Calculated properties

* Mn3SiO4F2 (space group Pnma, orthorhombic), (010) surface, top layer Mn, then F, from the bulk band edges: r2SCAN+U electron affinity (EA) 2.16 eV
* ZnSnP0.5As1.5 (space group I-42d, tetragonal), random alloy: hybrid DFT (HSE06) calculated electronic band gap Eg with SOC included 0.91 eV, calculated bowing parameter b of the energy gap 0.08 eV